Simulation summary

Calculations on a Ga atom (bonded to 4 O; 3.17 Å from the defect) at interstitial H (charge -1; as H on metal; nearest metals In at 1.9 Å, In at 1.9 Å, Ga at 3.2 Å, Ga at 3.2 Å and Zn at 3.3 Å) in low-density a-InGaZnO4 (ρ = 4.75 g/cm³) with LAK on r2SCAN geometries (remark: such values missed their lab check; a learned potential made the glass; usually not the lowest form at this charge; includes a lasting rearrangement of the glass) yield a quadrupole coupling C_Q of ⁷¹Ga of -12.8 MHz.